{"formula": "orthorhombic La5Ge6(001) surface", "sg": "No. 65", "case": "La2Ge4-terminated, with La3Ge2 beneath", "xc": "r²SCAN", "work function [eV]": 3.54}
{"formula": "orthorhombic Zn2AlO2N(100) surface", "sg": "No. 36", "case": "ZnO-terminated, with AlN beneath, from the bulk band edges", "xc": "r²SCAN", "electron affinity [eV]": 3.61}